First-principles data

| Crystal | Symmetry | Functional | E_f [eV per atom] |
|---|---|---|---|
| Hf2BiKO6 | Pmm2 | DFT (PBE) | -2.70 |